- GaAl4N5 in Imm2: PET-OMAD-S (machine-learned potential) formation energy -1.30 eV per atom
- ZnSiO3 ilmenite: HSE06 hybrid DFT computed VBM–CBM gap 5.92 eV
- Co2SbAsSe2 in P2_1, No. 4: HSE06 hybrid DFT cell volume per atom 16.7 Å^3/atom
- HfMo5Ge2 in P-4m2, No. 115: r²SCAN+SOC near-Fermi-level density of states (DOS, window half-width ≈ 0.2 eV) 0.457 states/eV per atom
- Ta4GaAlC2 in P-6m2, No. 187: DFT (PBEsol) wavenumber of the lowest-lying optical phonon at the Brillouin zone centre (negative if imaginary) 63.47 cm-1, phonon-induced electrical resistivity parallel to the basal plane at 300 K 11.76 μΩ cm, ρ_ph(300 K) along c 59.31 μΩ cm, electron-phonon interaction constant lambda 0.375, electronic mean free path at T = 300 K 8.730 nm
- Ta5Ru in C2/m, No. 12, +3% uniaxial strain along [010]: PET-OMat-S (machine-learned potential) energy difference ΔE with respect to the unstrained lattice 8.850 meV/atom, uniaxial stress (tension positive) 5.485 GPa
- RbLi2Sb in Fm-3m, No. 225: DFT-LDA cell volume per atom 23.2 Å^3/atom
- MgGa2SnAs4 in I-42m, No. 121: HSE06 hybrid DFT computed VBM–CBM gap 1.12 eV
- Ac4Se3STe2 in Cm, -0.5% uniaxial strain along [010]: DFT (PBEsol) lattice parameter along the a axis 18.03 Å, unit-cell parameter b 4.941 Å, length of lattice vector c 8.636 Å, ρ 7.036 g/cc, mean NN distance 3.069 Å, shortest S–neighbor distance in the first coordination shell 2.934 Å
- InGa5Bi6 in P3m1, No. 156: MACE-MPA-0+D3(BJ) (machine-learned potential) elastic constant C44 13.50 GPa, ν_H 0.356, longitudinal acoustic velocity (polycrystalline average) 3.093 km s⁻¹, isotropic aggregate V_S 1.463 km s⁻¹, elastic Debye temperature θ_D 154.0 K
- V2Ru3Zn in P4/mmm, No. 123: r²SCAN+rVV10 cell volume per atom 13.2 Å^3/atom
- AgAuGa2Se4 in I-4, No. 82: r2SCAN meta-GGA cell volume per atom 24.7 Å^3/atom